Computed values

formula	case	method	remark	ΔE, separated reactants → separated products [eV]
clean (0001) facet of Ru	reaction [C6H15O3Si]* + Ru(PhEt)(Et-chd) → [C6H15O3Si]Ru(PhEt)* + Et-chd (Ru(PhEt)(Et-chd) = (1-ethyl-1,4-cyclohexadiene)(ethylbenzene)ruthenium) at a full inhibitor layer of trimethoxy(propyl)silane (bound by Si(nPr)(OMe)3 → SiC6H15O3* + ½ H2; 1.9 per nm²), 1.57 nm² cell	r²SCAN+rVV10	not checked against measurements; a spectator ligand has slipped on or left its metal	2.06